We ran r²SCAN on the (112̄0) facet of Ga₃O₇P (R3m) and found that its surface formation energy is 1.96 J/m2.
When the (120) facet of Ga₂ZnGeN₄ (Pmn2₁) is calculated with r2SCAN+rVV10, the surface formation energy is 2.08 J/m2.
When the (101) facet of HgCuAgGeTe₄ (I4̄) is calculated with r²SCAN, the surface formation energy is 0.29 J/m2.
We ran r2SCAN+rVV10 on the (112̄0) facet of Al₇Au₃Ho (R3̄c) and found that its surface formation energy is 1.57 J/m2.
We ran r²SCAN on the (102) facet of one-third collapsed orthorhombic Ni₂SrP₂ (spin-restricted) and found that its surface formation energy is 0.88 J/m2.
When the (101̄3) facet of Rh₃Y (P6₃/mmc) is calculated with r²SCAN, the surface formation energy is 2.08 J/m2.
When the (111) surface of Co3Pt8 (C2/m) is calculated with r²SCAN, the surface formation energy is 2.06 J/m2.
We ran r²SCAN on the (103) facet of Al₂CuAgS₄ (I4̄2m) (remark: may be polar) and found that its surface formation energy is 0.62 J/m2.
When the (101̄0) facet of gamma-indium(III) selenide (P6₁) is calculated with r2SCAN+rVV10, the surface formation energy is 0.49 J/m2.
When the (310) surface of Pa3Au4Zn2 (C2/m) is calculated with r2SCAN+rVV10, the surface formation energy is 1.67 J/m2.
We ran r²SCAN on the (02-21) surface of HfZr3C2 (R-3m) and found that its surface formation energy is 2.30 J/m2.
We ran r²SCAN on the (100) facet of FeLaSrO₄ (I4mm) and found that its surface formation energy is 1.11 J/m2.
We ran r²SCAN on the (012) facet of InCuTeS (I2₁2₁2₁) and found that its surface formation energy is 0.38 J/m2.
When the (011̄) facet of SnAu₂F₈ (P1̄) is calculated with r2SCAN+rVV10, the surface formation energy is 0.19 J/m2.
We ran r²SCAN on the (010) facet of VTa₃O₈ (Cm) and found that its surface formation energy is 0.98 J/m2.
We ran r²SCAN on the (301) facet of Fe₈Mn (I4/mmm) and found that its surface formation energy is 2.36 J/m2.
When the (130) surface of ThTc2Al10 (Cmcm) is calculated with r²SCAN, the surface formation energy is 1.66 J/m2.
When the (100) facet of monocalcium aluminate (CaAl₂O₄) (Fd3̄m) (alternative termination) is calculated with r²SCAN (remark: may be polar), the surface formation energy is 1.75 J/m2.
We ran r²SCAN on the (110) surface of TiPd2Al3 (P4/mmm) and found that its surface formation energy is 1.56 J/m2.
We ran r²SCAN on the (211) surface of Zr3Ir (I-42m) and found that its surface formation energy is 1.86 J/m2.
We ran r²SCAN on the (010) facet of ZrSc₄O (C2/c) and found that its surface formation energy is 1.43 J/m2.
When the (210) facet of CoFe₃ (P4/mmm) is calculated with r²SCAN, the surface formation energy is 2.77 J/m2.
We ran r²SCAN on the (100) facet of Al₃Ru (P4₂/mnm) and found that its surface formation energy is 1.83 J/m2.
When the (011̄5) facet of Sb₈Se₃ (R3̄m) is calculated with r2SCAN+rVV10, the surface formation energy is 0.47 J/m2.